First-principles data

Calculations on a surface Ta atom (bonded to H and 3 N; level with the adsorbate-free surface's top heavy atom; one of 2 alike) beside reacted SiMe3(NMe2) (split into C4H12NSi (on Ta), CH2 (on Ta) and H (on Ta)) on bare θ-TaN(0001), ending in Ta (areal coverage of 1.12 per square nanometer) with PBEsol ΔSCF on r2SCAN+rVV10 geometries (remark: its lab check passed, but had no case like this; the surface is metastable, as it has a lower form; other products may be lower) yield a XPS chemical shift of Ta 4f7/2 from the substrate component of -0.74 eV.